formula & symmetry & case & theory & remark & isotropic ²⁹Si hyperfine coupling a [MHz] & axial ²⁹Si hyperfine coupling b (A∥ = a + 2b) [MHz] \\
\hline
4H-SiC & P63mc & interstitial N next to interstitial N, 4H polytype, charge +1, spin 1/2, about C1 symmetry, nucleus: Si with 4 C at 1.85 to 1.90 Å, 2.77 Å from the atom with the most spin & PBEsol on HSE06 geometries & this charge is never the stable one; the isotropic part lacks core polarization & -99.0 & -12.6 \\